Simulation summary

- NiCl(H2O)5²⁺ (aq), octahedral, one unpaired electron: B3LYP-D4/C-PCM with no outer waters (remark: spin-contaminated) bond distance R(Ni–Cl) 2.181 Å, length of the shortest Ni–OH₂ bond 1.943 Å, max. nickel–water bond length r(Ni–Ow) 2.040 Å